DFT results

When a substitutional Mn impurity at the Sn site (Mn_Sn) in tetragonal rutile tin(IV) oxide (charge +1, spin 2, about C2v symmetry, nucleus: Sn with 6 O at 2.02 to 2.25 Å, 3.94 Å from the atom with the most spin, mean of 2 alike) is calculated with DFT-HSE06 (remark: the isotropic part lacks core polarization), the principal ¹¹⁹Sn hyperfine coupling constant of smallest magnitude is 19.0 MHz, the A(¹¹⁹Sn) principal value (middle in magnitude) is 20.4 MHz and the tin-119 hyperfine tensor eigenvalue with the largest absolute value is 22.6 MHz.
When the reaction Ge-O + HBr → Ge-Br + H-O of one molecule with one Ge-O bond in GeO2 in non-crystalline form (a single typical 1.76 Å bond between the attacked Ge (bound to 4 O) and the leaving O (bound to 2 Ge, bond angle 116°)) is calculated with PBE0-D3(BJ) on r2SCAN+rVV10 geometries (remark: a learned potential made the glass; the attacked bond doesn't fully break), the computed supercell band gap at Γ in the product state is 4.85 eV.
When an O atom (bonded to 2 Si at 1.59 to 1.65 Å with an angle of 168°; 3.1 Å from the defect's centre; 1.0 Å into the Si from the interface) at a Si dangling bond (backed by three Si, a model of the Pb1 centre) with added O (charge +1; 0.8 Å into the Si from the interface) in a stack of SiO2/Si(001) interface is calculated with r2SCAN ΔSCF on HSE06 geometries (remark: atoms' shifts narrowly missed their lab check; one small model of the interface; the defect has rebonded away from its first site; a final state kept from drawing electrons into an empty level; includes this model's interface dipole), the oxygen 1s binding energy minus its average over the interior of the amorphous SiO2 lacking the defect is -0.85 eV.
When the band of the umbrella of CH3 bonded to Pt (the lower in wavenumber of 2 such; 2 modes per cell) at the reacting site after the step Pt(MeCp)Me3 → C9H15Pt* + H* (Pt(MeCp)Me3 dissociates at a C-H bond of the ring's methyl) on pristine Ru(0001) (lateral cell size 1.0 nm²) is calculated with r2SCAN+rVV10 (remark: such values missed their lab check in r2SCAN+rVV10; the product may have lower forms), the mean harmonic wavenumber weighted by IR intensity is 1239 cm^-1 and the harmonic band position after H → D exchange is 950 cm^-1.
We ran RPBE//rev-vdW-DF2 on the reaction CHNH* → CNH* + H* on Si/Ti-terminated Ti5Si3(0001) (remark: not checked against measurements; the program warned about an electronic state; an adsorbed atom has sunk below the surface) and found that its ΔE_r (each adsorbed species calculated separately) is -0.40 eV.
When an In atom (neighbours O at 2.02, 2.05, 2.09 and 2.18 Å; nearest metal Ga at 3.10 Å; 2.2 Å from the defect) at an O vacancy with one H 3.1 Å away (charge 0; as H on metal; the missing O was bonded to 1 In and 2 Ga; the metals nearest to the vacant site are Ga at 1.9 Å, Ga at 2.2 Å, In at 2.2 Å, Ga at 2.6 Å and Ga at 3.5 Å) in amorphous oxide of In and Ga in the atomic ratio 1:1 is calculated with DFT-r2SCAN (remark: a learned potential made the glass; it may ionize in a larger cell; this form is never the stable one in HSE06), the s-channel spin population in the atom's projector augmented-wave sphere is 0.017 electrons, the p-orbital spin population in the atom's PAW sphere is 0.013 electrons and the d-orbital spin population in the atom's PAW sphere is 0.007 electrons.
When an O atom (bonded to 3 In and 1 Ga; 2.53 Å from the defect) at interstitial H (charge +1; as a hydroxyl; nearest metals In at 2.3 Å, In at 2.6 Å, In at 2.7 Å, In at 2.7 Å and Ga at 3.0 Å) in amorphous In-Ga oxide (In:Ga = 2:1) is calculated with LAK on r2SCAN geometries (remark: such values missed their lab check; a learned potential made the glass), the NQCC C_Q for ¹⁷O is -2.09 MHz.
We ran DFT-r2SCAN on a substitutional K impurity at the Al site (K_Al) in Al7ScN8 (Cm) (chemically ordered alloy, 2a site, 4 N neighbors, mean bond length 1.91 Å) (remark: a lower state may be missing) and found that its unpaired-electron count n_unp at a net charge of -1 is 1 and its unpaired-electron count n_unp at a net charge of -2 is 0.0.